According to r2SCAN, the VW2Si6(001) surface (#21) (12.9 Å slab) has a surface energy of 2.23 J/m².
According to PBEsol, CrCoPt2 (P4/mmm) (remark: doubtful) has a magnetic moment of 0.28 μB per atom.
According to PBEsol, TiNi2Si3 (I4/mmm) has a calculated band gap of 0.00 eV.
According to HSE06, a substitutional Li impurity at the Ag site in PtAgCu5Al (#160) (1 in every 4 substituted) has a density of states within about 0.4 eV of the Fermi level of 0.273 states/eV per atom.